Simulation summary

Crystal; Symmetry; observed; Functional; Remark; Formation enthalpy [eV/atom]
ordered Ba0.5Sr0.5CaOS; P3m1, #156; -; MACE-MPA-0 (machine-learned potential); -; -2.38
SrRhSi (strontium rhodium silicide); P4/nmm, #129; -; DFT-r2SCAN; -; -0.85
SiO2; P6322, #182; SiO2 (alpha quartz, P3121): formation enthalpy -910.94 kJ/mol; DFT-HSE06; -; -2.93
ordered Mg0.2Zn0.8O; C2/m, #12; -; SCAN+rVV10; doubtful: it includes the strain energy of another functional's geometry; -1.89